Computed values

GaZn₆Ru₂ [C2/m] by r2SCAN meta-GGA => relative change in magnetic moment per unit volumetric strain, (dM/M)/(dV/V) 3.37, bulk modulus (K) 136 GPa
Sn₄AgFe [I4/mcm] by r2SCAN meta-GGA => relative change in magnetic moment per unit volumetric strain, (dM/M)/(dV/V) 1.44, bulk modulus (K) 62.8 GPa
Co₅Fe [C2/m] by r2SCAN meta-GGA => relative change in magnetic moment per unit volumetric strain, (dM/M)/(dV/V) 0.48, bulk modulus (K) 202 GPa
B20 CoGe by r2SCAN meta-GGA => relative change in magnetic moment per unit volumetric strain, (dM/M)/(dV/V) 12.0, bulk modulus (K) 153 GPa